First-principles data

Within MACE-MPA-0 (machine-learned potential), orthorhombic Nb5RuSiGe in Pmm2 (superlattice, 1/1 stacking) is found to have a shear modulus (Hill average) of 78.76 GPa, a Young's modulus (Hill average) of 209.3 GPa, a highest zone-centre vibration of the computed cell of 281.6 cm⁻¹, a Poisson's ratio (Hill average) of 0.329, a longitudinal speed of sound in a polycrystal of 6.036 km/s and a transverse speed of sound in a polycrystal of 3.050 km/s. Within DFT-HSE06, hexagonal ZrPd2Ga in P63/mmc (remark: doubtful: it includes the strain energy of another functional's geometry) is found to have an energy of formation of -0.91 eV per atom.